Calculated properties

* C11b-WSi₂ (103)[010] STGB with interstitial C, most stable interstitial site, one solute atom per 1.00 nm²: r2SCAN meta-GGA (remark: not checked against measurements) segregation energy from an interstitial site in bulk WSi2 (negative if bound) -2.84 eV